Calculated properties

Formula  Symmetry  Case  Theory  Density of states within about 0.2 eV of the Fermi level [states/eV per atom]  Spin polarisation near the Fermi level [%]  Largest spin moment on one atom [μB]
Cd4Mo  Im-3m  lattice parameters set to MoIn4 values  WC  0.705  -44.99  1.696